With r²SCAN, we obtain for ordered Ta1.5Nb0.5O5 [#6] a mean interatomic distance between tantalum and its 5 nearest neighbouring atoms of 1.927 Å. With r²SCAN, we obtain for Ta3W3C5 [#8] a mean interatomic distance between tantalum and its 5 nearest neighbouring atoms of 2.212 Å. With GGA-PBE, we obtain for ordered Ta0.5Nb0.5VO5 [#6] a mean interatomic distance between tantalum and its 5 nearest neighbouring atoms of 1.948 Å and a mean interatomic distance between niobium and its 5 nearest neighbouring atoms of 1.950 Å. With r²SCAN, we obtain for Ta2NbW3C5 [#1] a mean interatomic distance between tantalum and its 5 nearest neighbouring atoms of 2.189 Å.